Computed values

CsSrNbSe4 (P21/m); r2SCAN+rVV10 shifted to the HSE06 gap; refractive index n for 589 nm light polarised almost normal to the a–b plane: 2.48; index of refraction at 4° to the a-axis for a wavelength of 589 nm: 2.58; refractive index for 589 nm light polarised parallel to the b-axis: 2.59
LiGdUF8 (I-4); r2SCAN+U shifted to the HSE06 gap; RI at 589 nm (polarization ⊥ c): 1.54; refractive index n in the crystallographic c direction at λ = 589 nm: 1.58